Computed values

* LiBaGdO3 (space group Cmcm): r²SCAN incompressibility 95 GPa
* HfZrN2 (space group P63/mmc): r²SCAN incompressibility 263 GPa
* Ti3Zn2O (space group P4132): r²SCAN incompressibility 150 GPa
* tetragonal MgGaN (space group P4/nmm, No. 129): r²SCAN incompressibility 115 GPa
* monoclinic BaAl2TeO6 (space group C2/c, No. 15): r²SCAN incompressibility 66 GPa
* orthorhombic Y3BS6 (space group Cmc21, No. 36): r²SCAN incompressibility 71 GPa
* tetragonal LiNH2: r²SCAN incompressibility 29 GPa
* rhombohedral Ba6Sc2W3O18 (space group R-3m, No. 166): r²SCAN incompressibility 126 GPa
* tetragonal Ir5Sn7 (space group I4mm, No. 107): r²SCAN incompressibility 156 GPa
* tetragonal La2NiPt3Si4 (space group P-4m2, No. 115): r²SCAN incompressibility 147 GPa
* trigonal BaCa2Sb2 (space group P-3m1, No. 164): r²SCAN+rVV10 incompressibility 33 GPa
* monoclinic YAgW2O8 (space group P2/c, No. 13): r²SCAN incompressibility 106 GPa
* HfTiP2 (space group P63mc): r²SCAN incompressibility 146 GPa
* cubic MgRhIrGa (space group F-43m, No. 216): r²SCAN incompressibility 192 GPa
* orthorhombic LaNi (space group Cmcm, No. 63): r²SCAN incompressibility 54 GPa
* rhombohedral HfRh4Al3 (space group R-3m, No. 166): r²SCAN incompressibility 207 GPa